Fe5Ni3(103) surface (P4/mmm)
functional: r²SCAN
E_surf: 2.45 J/m²

HgSiSe3(010) surface (Pnma)
functional: r²SCAN
E_surf: 0.29 J/m²

La2Pt5B2(001) surface (P4/mmm)
functional: LDA
E_surf: 0.76 J/m²

In6W4Se17(0001) surface (P3)
functional: r²SCAN+rVV10
E_surf: 0.14 J/m²

Ga2S3 (gallium sesquisulfide) (Imm2), (100) face
functional: r²SCAN
E_surf: 0.44 J/m²

Tl11AuPa4F32(01-1) surface (P1)
functional: r²SCAN
E_surf: 0.18 J/m²

Ac2HfS5(001) surface (Pnma)
functional: r²SCAN
E_surf: 0.54 J/m²

Sc2TiN3(110) surface (P4/nmm)
functional: r²SCAN
E_surf: 1.30 J/m²

K3SbO(11-21) surface (P3m1)
functional: r²SCAN+rVV10
remark: perhaps lowered by a distortion
E_surf: 0.28 J/m²

Mg4CdS5(11-20) surface (P63/mmc)
functional: r²SCAN+rVV10
E_surf: 0.94 J/m²

KNaLa2V2O8(001) surface (P4mm)
functional: r²SCAN
E_surf: 0.22 J/m²

monazite-type neodymium vanadate(130) surface
functional: r²SCAN
E_surf: 0.71 J/m²

AcSnGe(103) surface (I41md)
functional: r²SCAN
E_surf: 0.56 J/m²

Bi11MnO11(SO3)6F(010) surface (P1)
functional: r²SCAN
remark: may be polar
E_surf: 0.45 J/m²

MgCoGa2(111) surface (I4/mmm)
functional: r²SCAN
remark: perhaps lowered by a distortion
E_surf: 0.63 J/m²

Ti2Mo2Tc2Al(10-17) surface (R-3m)
functional: r²SCAN
E_surf: 2.54 J/m²